{"formula": "orthorhombic Rh3Al5", "sg": "No. 65", "xc": "r2SCAN", "D_calc [g/cm^3]": 6.64, "decomposition energy (negative if stable) [meV/atom]": 106, "cohesive energy per atom [eV atom⁻¹]": 5.13, "density of states at the Fermi energy [per eV per atom]": 0.35}
{"formula": "triclinic Ba12CoRu3O28", "sg": "No. 1", "xc": "r2SCAN", "D_calc [g/cm^3]": 5.90, "decomposition energy (negative if stable) [meV/atom]": 167, "cohesive energy per atom [eV atom⁻¹]": 4.86, "density of states at the Fermi energy [per eV per atom]": 0.30}
{"formula": "vacancy-ordered double perovskite (NH4)2TeBr6", "xc": "HSE06+D3", "calculated lowest direct bandgap [eV]": 2.71, "calculated band gap with SOC [eV]": 2.25, "D_calc [g/cm^3]": 3.61, "decomposition energy (negative if stable) [meV/atom]": -6}
{"formula": "trigonal MgBe2P2", "sg": "No. 164", "xc": "derived from HSE06, and from the study of doping limits (r²SCAN+rVV10, against HSE06's band edges)", "width of the Fermi-level window between the doping limits [eV]": 1.91}
{"formula": "triclinic Ge8Se7S", "sg": "No. 2", "xc": "HSE06", "calculated band gap with SOC [eV]": 1.39}
{"formula": "ZrZn2Ge2", "sg": "Cmcm", "case": "(151) surface", "xc": "r2SCAN", "electron work function [eV]": 4.47}
{"formula": "tetragonal HgPb3", "sg": "No. 123", "xc": "r²SCAN+rVV10", "D_calc [g/cm^3]": 11.95, "decomposition energy (negative if stable) [meV/atom]": 6, "cohesive energy per atom [eV atom⁻¹]": 2.51, "density of states at the Fermi energy [per eV per atom]": 0.46}
{"formula": "monoclinic Cu2CdSnSe3S", "sg": "No. 8", "xc": "the study of doping limits (r²SCAN, against HSE06's band edges)", "n-type doping limit (E_CBM − EF) [eV]": 0.05, "p-type doping limit above the VBM [eV]": 0.13}
{"formula": "Zr5Sn3C", "sg": "P63/mcm", "xc": "r²SCAN+rVV10", "heat of formation [eV atom⁻¹]": -0.81}
{"formula": "monoclinic HgZn2Se3", "sg": "No. 9", "xc": "r²SCAN+rVV10", "heat of formation [eV atom⁻¹]": -0.62}
{"formula": "orthorhombic Cr5Si", "sg": "No. 65", "xc": "r2SCAN", "D_calc [g/cm^3]": 6.50, "decomposition energy (negative if stable) [meV/atom]": 44, "cohesive energy per atom [eV atom⁻¹]": 3.75, "density of states at the Fermi energy [per eV per atom]": 0.78}
{"formula": "tetragonal Al2SbP", "sg": "No. 115", "xc": "r²SCAN+rVV10", "G-modulus [GPa]": 40, "E [GPa]": 101}
{"formula": "triclinic Ag3Cu3P2S8", "sg": "No. 1", "xc": "r2SCAN", "incompressibility [GPa]": 71}
{"formula": "orthorhombic InAl2N3", "sg": "No. 36", "xc": "r²SCAN+rVV10", "heat of formation [eV atom⁻¹]": -1.16}
{"formula": "rhombohedral CdTi(BO3)2", "sg": "No. 148", "xc": "HSE06", "calculated bandgap [eV]": 4.52}
{"formula": "Ni5P2", "sg": "P63cm", "xc": "r2SCAN", "calculated bandgap [eV]": 0.00}
{"formula": "Fe2Pt5", "sg": "C2/c", "case": "(201) surface", "xc": "r2SCAN", "electron work function [eV]": 5.24}
{"formula": "rhombohedral NiSi64", "sg": "No. 166", "case": "Au at an interstitial site (Au_i)", "xc": "r²SCAN, against HSE06's band edges", "donor CTL below the CB minimum [eV]": 0.10, "acceptor energy level EA measured from the top of the valence band [eV]": 0.80, "depth ΔE of the deepest defect level from the closer of Ec and Ev [eV]": 0.10}
{"formula": "rhombohedral MgIn2N2", "sg": "No. 166", "xc": "r²SCAN+rVV10", "incompressibility [GPa]": 118}
{"formula": "orthorhombic PbSnS2", "sg": "No. 26", "xc": "r²SCAN+rVV10", "cell volume per atom [Å³ per atom]": 25.2}
{"formula": "cubic AgSn15Te16", "sg": "No. 229", "xc": "r²SCAN+rVV10", "heat of formation [eV atom⁻¹]": -0.27}
{"formula": "monoclinic Fe2Ge3O8 (100) surface", "sg": "No. 12", "xc": "r2SCAN", "valence band maximum below the vacuum level [eV]": 4.03}
{"formula": "rhombohedral Zr18B", "sg": "No. 166", "xc": "r2SCAN", "cell volume per atom [Å³ per atom]": 22.8}
{"formula": "tetragonal Ta4W2Mo3", "sg": "No. 139", "xc": "r2SCAN", "cell volume per atom [Å³ per atom]": 16.6}
{"formula": "Hf15VO32", "sg": "Cm", "xc": "HSE06", "calculated bandgap [eV]": 3.55}
{"formula": "cubic Rb2LiTbCl6", "sg": "No. 225", "xc": "r²SCAN+rVV10", "remark": "4f moments left out", "magnetic moment [μB per atom]": 0.00}
{"formula": "Cd2AuAlSe4", "sg": "I-42m", "xc": "r²SCAN+rVV10", "cell volume per atom [Å³ per atom]": 26.1}
{"formula": "orthorhombic CsI5", "sg": "No. 63", "xc": "r²SCAN+rVV10", "calculated lowest direct bandgap [eV]": 1.37}
{"formula": "Bi2SeS2", "sg": "R3m", "xc": "the RPA on parting layers (on PBEsol's orbitals, with r²SCAN+D4's spacing and relaxation)", "RPA interlayer binding energy [meV/Å²]": 17.6}
{"formula": "tetragonal Nb3Tc (110) surface", "sg": "No. 123", "xc": "the study of adsorption in HSE06+D4 (starting from r²SCAN's structures)", "E_ads(O) from HSE06+D4 [eV]": -2.71}
{"formula": "orthorhombic Fe14ZnGe", "sg": "No. 65", "xc": "r2SCAN", "G-modulus [GPa]": 62, "E [GPa]": 166}
{"formula": "monoclinic Au2TlBi2", "sg": "No. 12", "xc": "r²SCAN+rVV10", "D_calc [g/cm^3]": 12.56, "decomposition energy (negative if stable) [meV/atom]": 6, "cohesive energy per atom [eV atom⁻¹]": 3.03, "density of states at the Fermi energy [per eV per atom]": 0.25}